Calculated properties

Crystal & Symmetry & Theory & Remark & E$_{f}$ [eV/atom] \\
\hline
NiBi$_{2}$O$_{6}$ & Pnnm, #58 & SCAN & doubtful: it includes the strain energy of another functional's geometry & -0.93 \\
CuHgAlTe3 & Cm & DFT (r2SCAN) & - & -0.34 \\
Bi2MoO6 & Aea2 & DFT (r2SCAN) & - & -1.79 \\
TaRuCuPt & Pmmm, #47 & DFT (r2SCAN) & - & -0.41 \\
Y$_{2}$NiZnO$_{6}$ & R-3, #148 & DFT (PBEsol) & - & -2.36 \\
RhTi$_{4}$Al$_{5}$ & P4/mmm, #123 & hybrid DFT (HSE06) & - & -0.61 \\
Ag$_{4}$In$_{3}$Sn$_{2}$Sb & P3m1, #156 & SCAN & doubtful: it includes the strain energy of another functional's geometry & 0.02 \\
TaCoCu$_{4}$ & F-43m, #216 & optB86b-vdW & - & 0.09 \\
Y$_{2}$Cu$_{2}$Ga & Cmmm, #65 & SevenNet-0 (machine-learned potential) & - & -0.42 \\
InMn$_{2}$Rh$_{3}$ & P4/mmm, #123 & DFT (PBEsol) & - & -0.20 \\
CaIn2S4 & I422 & DFT (r2SCAN) & - & -1.15 \\
ordered CdSnP$_{0.5}$Sb$_{1.5}$ & C2, #5 & SOGGA & - & 0.03 \\